Relaxed structures from a DFT study of the gas-phase ligand exchange NbH2Cl3 + SiH4 → NbH3Cl2 + SiH3Cl

They can include metastable forms and fragments. Learned potentials proposed many of the starting structures.

The reactants' complex (3 Cl, 6 H, 1 Nb and 1 Si atoms, singlet), relaxed in ωB97X-D3(BJ):
11
pbc="F F F"
Nb -0.501 -1.312 0.415
Cl 1.783 -1.526 0.682
Cl -1.007 -0.97 -1.817
Cl -1.602 -3.069 1.266
H -0.42 -0.39 1.856
H -1.727 -0.154 0.722
Si 0.716 1.487 -0.678
H -0.347 2.204 -1.411
H 1.515 2.407 0.166
H 1.581 0.683 -1.558
H 0.009 0.641 0.356
